formula	symmetry	system	functional	remark	result
Ru6Pt4CuNiAl4	I4/mmm, tetragonal	-	GGA-PBEsol	-	ΔE_f -0.19 eV atom⁻¹
CdGa2GeO6	C2/c, monoclinic	-	HSE06	doubtful: it includes the strain energy of another functional's geometry	ΔE_f -1.72 eV atom⁻¹
BaAl2Ti2O8	P-3, trigonal	-	r²SCAN	-	a 5.542 Å; lattice parameter c 7.995 Å
HfP2S6	Fdd2, orthorhombic	-	RS-DDH	-	computed maximum gap around the Fermi energy 3.858 eV; computed electronic gap between occupied and empty levels 3.858 eV
(100) CaRh2Si2 surface	I4/mmm, tetragonal	4.0 Å film	rVV10	-	surface energy per unit area 1.69 J/m^2
face-centered cubic Pt	-	substitutional Nb (NbPt), 6.25% Nb	WC	-	D(E) averaged from about 0.4 eV below to about 0.4 eV above E_F 1.195 states/eV per atom
Pd3PtGe2	C2/c, monoclinic	-	HSE06	-	D(E) averaged from about 0.4 eV below to about 0.4 eV above E_F 0.148 states/eV per atom
M-type LuTaO4	C2/c, monoclinic	Re on the Lu site (ReLu), 1 in 4	MACE-MPA-0+D3(BJ) (machine-learned potential)	-	ΔE_sub 9.93 eV
Rb2YScS4	P-3m1, trigonal	-	r²SCAN	-	average electron effective mass 0.80 m_e
Y4PdS2	Cmcm, orthorhombic	neutral vacant Pd site (VPd), 28-atom cell, from the pure elements	r2SCAN+SOC	doubtful: it includes the strain energy of another functional's geometry	formation enthalpy 2.74 eV
Au2GaTe3	Cc, monoclinic	Br on the Te site (BrTe) (site 3 of 3), 1 in 18	r²SCAN	-	a 7.646 Å; lattice constant b 13.34 Å; lattice parameter c 7.562 Å; average distance from the dopant site to its 4 nearest neighbors 3.140 Å; volume change per atom 1.175 %
NaAgTe2O7	Imma, orthorhombic	-	SevenNet-0 (machine-learned potential)	-	transverse elastic wave velocity in the polycrystal 3.062 km s⁻¹; elastic Debye temperature θ_D 428.7 K